Calculated properties

Calculations on cubic Fe2Ni (No. 225) with DFT (PBEsol) (remark: without LO-TO splitting) yield a highest zone-center phonon frequency of 274 cm-1. Calculations on orthorhombic TaScO4 (No. 30) (-0.8% uniaxial deformation along [001]) with MACE-MPA-0 (machine-learned potential) (remark: without LO-TO splitting) yield a highest zone-center phonon frequency of 827 cm-1.